Within LDA, monoclinic HfTi2VO8 (Pm) is found to have a total magnetic moment per atom of 0.08 μB/atom.
CoAl (R-3m) (-1% biaxial strain in the (0001) plane) was studied in LDA, where its total magnetic moment per atom equals 0.61 μB/atom.
Within PBEsol, hexagonal FeSe (P6_3/mmc) is found to have a total magnetic moment per atom of 0.90 μB/atom.
hexagonal WFe2 (P6_3/mmc) (cell parameters taken from TiFe2) was studied in PBEsol (remark: doubtful), where its total magnetic moment per atom equals 0.38 μB/atom.
Fe3Co2Mn (P-3m1) (-1% biaxial strain in the (10-10) plane) was studied in LDA, where its total magnetic moment per atom equals 2.02 μB/atom.
Within r2SCAN, trigonal CoAgAl (P3m1) is found to have a total magnetic moment per atom of 0.48 μB/atom.
Within PBEsol, hcp Ni (P6_3/mmc) is found to have a total magnetic moment per atom of 0.65 μB/atom. Experiment gives Ni (Fm-3m) a saturation moment per atom of 0.6 μB (bulk value).
Rb2CuVO4 (Cmc21) was studied in r2SCAN, where its total magnetic moment per atom equals 0.00 μB/atom.
D03-type Cr3Al was studied in WC (remark: doubtful), where its total magnetic moment per atom equals 0.72 μB/atom.
rhombohedral CoNiTi2O6 (R3) (+1.5% axial strain in the [0001] direction) was studied in LAK, where its total magnetic moment per atom equals 0.50 μB/atom.
rhombohedral MnP2FeO6 (R3) was studied in PBEsol, where its total magnetic moment per atom equals 0.10 μB/atom.
GdIr3B3Si (P63/m) was studied in PBE+U, where its total magnetic moment per atom equals 0.88 μB/atom.
Within PBE, hexagonal Zr3V2HgPb3 (P6_3/mcm) is found to have a total magnetic moment per atom of 0.00 μB/atom.
rhombohedral Fe4PbSi3 (R3) was studied in revTPSS, where its total magnetic moment per atom equals 0.52 μB/atom.
Within PBE, monoclinic CoNiAl (Cm) (biaxial ε∥ = -2%, (001) plane) is found to have a total magnetic moment per atom of 0.27 μB/atom.
Cu2CoO2F (P-3m1) was studied in r2SCAN, where its total magnetic moment per atom equals 0.67 μB/atom.